At the DFT-HSE06 level, tetragonal La2NbO5 in I4/m shows a theoretical largest E_g near the Fermi energy of 2.546 eV and a theoretical E_LUMO − E_HOMO of 2.546 eV.
At the DFT-HSE06 level, SrGa4O7 in Pmn21 shows a theoretical largest E_g near the Fermi energy of 4.498 eV and a theoretical E_LUMO − E_HOMO of 4.498 eV.